DFT results

When monoclinic Ru6CuRhAl16 in C2/m, monoclinic is calculated with vdW-DF-C09 (remark: doubtful: it includes the strain energy of another functional's geometry), the energy of mixing from Ru3CuAl8 and Ru3RhAl8 in the Immm structure is -3.448 meV/atom.